crystal  symmetry  method  result
orthorhombic Sr2VN3  Cmcm, no. 63  r2SCAN  effective mass of electrons along the crystallographic c axis 0.22 m_e; electron effective mass along b 1.4 m_e; electron m* (∥ a) 4.5 m_e
C11H16N4O2S  P-1  r²SCAN+rVV10  electron effective mass along an axis tilted 11 degrees from [011] 10 m_e; effective mass of electrons at an angle of 28° to the normal of the (100) plane 36 m_e
alpha-Hf(HPO4)2·H2O  -  r²SCAN+rVV10  electron m* (∥ a) 5.1 m_e; electron effective mass along b 7.1 m_e
Pb2SnAs2S6  P-3  r²SCAN+rVV10  in-plane (ab) electron effective mass 0.75 m_e; effective mass of electrons along the crystallographic c axis 0.76 m_e
tetragonal Li2ZnSiSe4  I-4, no. 82  r2SCAN  in-plane (ab) electron effective mass 0.57 m_e; effective mass of electrons along the crystallographic c axis 1.6 m_e
LiMnInCl4  P21/m  r²SCAN+U+rVV10  electron effective mass along b 1.3 m_e; effective mass of electrons at an angle of 15° to the normal of the (100) plane 2.0 m_e; me* at 15° from c 3.5 m_e
Ca6N3H2Br  P-3m1  r2SCAN  in-plane (ab) electron effective mass 0.86 m_e; effective mass of electrons along the crystallographic c axis 2.3 m_e
monoclinic C5H5CuIN3O  C2/c, no. 15  r²SCAN+rVV10  effective mass of electrons at an angle of 19° to the normal of the (100) plane 4.8 m_e; electron effective mass along b 18 m_e; me* at 19° from c 43 m_e